Simulation summary

crystal, symmetry, functional, remark, mixing enthalpy with respect to Cm Bi4STe5 and Cm Bi4SSe5 [meV per atom]
monoclinic ordered Bi2S0.5TeSe1.5, Cm, DFT-LDA, doubtful: it includes the strain energy of another functional's geometry, 9.440